DFT results

Within r2SCAN, the (110) surface of PdAgZn2 (space group Fm-3m) (4.3 Å film) is found to have a mean nearest-neighbour distance of 2.619 Å, a z_max − z_min of the slab's atomic positions of 2.476 Å and a smallest interatomic separation of 2.561 Å. The (010) surface of BaAg2Te2 (space group Pnma) (9.2 Å film) was studied in PBEsol, where its mean nearest-neighbour distance equals 2.858 Å, its z_max − z_min of the slab's atomic positions equals 8.001 Å and its smallest interatomic separation equals 2.703 Å. Within r2SCAN, C6 Hf3 Nb2 Ta1 (010) (space group C2/m, no. 12) (4.8 Å film) is found to have a mean nearest-neighbour distance of 2.195 Å, a z_max − z_min of the slab's atomic positions of 3.167 Å and a smallest interatomic separation of 2.164 Å. Within r2SCAN, C7 Ta6 W1 (001) (space group C2/m, no. 12) (13.9 Å film) is found to have a mean nearest-neighbour distance of 2.116 Å, a z_max − z_min of the slab's atomic positions of 12.97 Å and a smallest interatomic separation of 2.005 Å. Au2 Ba5 Sr2 (11-20) (space group P-3m1, no. 164) (6.7 Å film) was studied in r2SCAN, where its mean nearest-neighbour distance equals 3.678 Å, its z_max − z_min of the slab's atomic positions equals 4.558 Å and its smallest interatomic separation equals 3.178 Å. Within r2SCAN, In3 La3 Rh2 (10-10) (space group P-62m, no. 189) (19.8 Å film) is found to have a mean nearest-neighbour distance of 2.920 Å, a z_max − z_min of the slab's atomic positions of 18.99 Å and a smallest interatomic separation of 2.710 Å. Within HSE06+D3, a 2D form of I2 S2 Ti1 (space group P-1, no. 2) (2 layers) is found to have a mean nearest-neighbour distance of 2.421 Å, a thickness between the outermost atoms of 10.78 Å and an average layer-to-layer distance of 6.971 Å. O6 Sr1 W2 (010) (space group C2/m, no. 12) (8.8 Å film) was studied in HSE06, where its mean nearest-neighbour distance equals 1.908 Å, its z_max − z_min of the slab's atomic positions equals 8.233 Å and its smallest interatomic separation equals 1.759 Å. Within r2SCAN, In1 Pd1 Ti1 (10-10) (space group P63/mmc, no. 194) (16.0 Å film) is found to have a mean nearest-neighbour distance of 2.674 Å, a z_max − z_min of the slab's atomic positions of 15.00 Å and a smallest interatomic separation of 2.591 Å. Within HSE06, Ba1 Mg1 O2 (100) (space group P4/nmm, no. 129) (5.9 Å film) is found to have a mean nearest-neighbour distance of 2.149 Å, a z_max − z_min of the slab's atomic positions of 4.061 Å and a smallest interatomic separation of 2.006 Å. Mg1 Ni1 Tb1 (001) (space group Cmcm, no. 63) (9.8 Å film) was studied in PBEsol, where its mean nearest-neighbour distance equals 2.612 Å, its z_max − z_min of the slab's atomic positions equals 8.149 Å and its smallest interatomic separation equals 2.428 Å. The (10-10) surface of LaIrSn (space group P-62m) (6.4 Å film) was studied in r2SCAN, where its mean nearest-neighbour distance equals 2.802 Å, its z_max − z_min of the slab's atomic positions equals 5.122 Å and its smallest interatomic separation equals 2.666 Å. Within PBEsol, Au3 Ge2 (100) (space group P-1, no. 2) (9.8 Å film) is found to have a mean nearest-neighbour distance of 2.600 Å, a z_max − z_min of the slab's atomic positions of 8.384 Å and a smallest interatomic separation of 2.564 Å. The (11-20) surface of Nb4GeC2Sb (space group P-6m2) (8.2 Å film) was studied in r2SCAN, where its mean nearest-neighbour distance equals 2.289 Å, its z_max − z_min of the slab's atomic positions equals 7.517 Å and its smallest interatomic separation equals 2.072 Å. Within PBEsol, the (10-10) surface of BaCa6 (space group R-3) (9.5 Å film) is found to have a mean nearest-neighbour distance of 3.685 Å, a z_max − z_min of the slab's atomic positions of 8.216 Å and a smallest interatomic separation of 3.647 Å. Within PBEsol, a slab cut parallel to the (001) plane of Cu1 Hf1 Si4 Zr1 (about 7 Å thick (on the ordered crystal's own axes), with Au for the outermost Cu) is found to have a mean nearest-neighbour distance of 2.514 Å, a thickness between the outermost atoms of 5.899 Å and a substituent–host NN distance in the slab of 2.466 Å. Al1 Hf4 N2 Zn1 (11-20) (space group P-6m2, no. 187) (8.0 Å film) was studied in r2SCAN, where its mean nearest-neighbour distance equals 2.270 Å, its z_max − z_min of the slab's atomic positions equals 6.406 Å and its smallest interatomic separation equals 2.074 Å. B1 Ge1 Na1 O4 (100) (space group I-4, no. 82) (9.6 Å film) was studied in HSE06, where its mean nearest-neighbour distance equals 1.603 Å, its z_max − z_min of the slab's atomic positions equals 9.233 Å and its smallest interatomic separation equals 1.281 Å. A slab cut parallel to the (001) plane of As1 Rh1 Te1 (about 12 Å thick, with P for the outermost As) was studied in PBEsol, where its mean nearest-neighbour distance equals 2.449 Å, its thickness between the outermost atoms equals 10.80 Å and its substituent–host NN distance in the slab equals 2.271 Å. Within PBEsol, Na1 S2 Tb1 (11-20) (space group R-3m, no. 166) (7.9 Å film) is found to have a mean nearest-neighbour distance of 2.653 Å, a z_max − z_min of the slab's atomic positions of 5.978 Å and a smallest interatomic separation of 2.585 Å. Within HSE06, the (11-20) surface of SrMg5P4 (space group P-3m1) (8.4 Å film) is found to have a mean nearest-neighbour distance of 2.585 Å, a z_max − z_min of the slab's atomic positions of 6.599 Å and a smallest interatomic separation of 2.494 Å. Within r2SCAN, the (110) surface of MoMnAs (space group F-43m) (7.9 Å film) is found to have a mean nearest-neighbour distance of 2.350 Å, a z_max − z_min of the slab's atomic positions of 5.998 Å and a smallest interatomic separation of 2.306 Å. C1 P1 Ru2 Y1 (100) (space group Cmcm, no. 63) (7.5 Å film) was studied in r2SCAN, where its mean nearest-neighbour distance equals 2.094 Å, its z_max − z_min of the slab's atomic positions equals 5.864 Å and its smallest interatomic separation equals 1.823 Å. A 2D form of S6 Sn2 Zr1 (space group P-31m, no. 162) (3 layers) was studied in HSE06+D3, where its mean nearest-neighbour distance equals 2.558 Å, its thickness between the outermost atoms equals 15.24 Å and its average layer-to-layer distance equals 6.168 Å. A (001) film of PtNi2 (about 11 Å thick, with Fe for the outermost Ni) was studied in PBEsol, where its mean nearest-neighbour distance equals 2.525 Å, its thickness between the outermost atoms equals 9.087 Å and its substituent–host NN distance in the slab equals 2.497 Å. Within r2SCAN, the (100) surface of WMo2O6 (space group P42/mnm) (4.9 Å film) is found to have a mean nearest-neighbour distance of 1.866 Å, a z_max − z_min of the slab's atomic positions of 4.864 Å and a smallest interatomic separation of 1.801 Å. Ba1 Bi1 F1 Mg1 (100) (space group P4/nmm, no. 129) (13.9 Å film) was studied in HSE06, where its mean nearest-neighbour distance equals 2.735 Å, its z_max − z_min of the slab's atomic positions equals 11.91 Å and its smallest interatomic separation equals 2.494 Å. ordered Zr0.5Ti0.5O2 (001) (space group C2/m, no. 12) (7.2 Å film) was studied in r2SCAN, where its mean nearest-neighbour distance equals 1.932 Å, its z_max − z_min of the slab's atomic positions equals 7.225 Å and its smallest interatomic separation equals 1.853 Å. Within r2SCAN, Ba2 Cu1 Zn1 (10-10) (space group P63/mmc, no. 194) (11.5 Å film) is found to have a mean nearest-neighbour distance of 2.917 Å, a z_max − z_min of the slab's atomic positions of 10.20 Å and a smallest interatomic separation of 2.502 Å. Within PBEsol, a slab cut parallel to the (311) plane of Al3 Yb1 (about 8 Å thick, with Pb for the outermost Al) is found to have a mean nearest-neighbour distance of 2.871 Å, a thickness between the outermost atoms of 7.108 Å and a substituent–host NN distance in the slab of 2.852 Å. In2 O3 (010) (space group Pbcn, no. 60) (11.1 Å film) was studied in r2SCAN, where its mean nearest-neighbour distance equals 2.116 Å, its z_max − z_min of the slab's atomic positions equals 10.52 Å and its smallest interatomic separation equals 2.018 Å. Within r2SCAN, F1 La1 P1 Rh1 (100) (space group P4/nmm, no. 129) (3.9 Å film) is found to have a mean nearest-neighbour distance of 2.373 Å, a z_max − z_min of the slab's atomic positions of 2.660 Å and a smallest interatomic separation of 2.252 Å.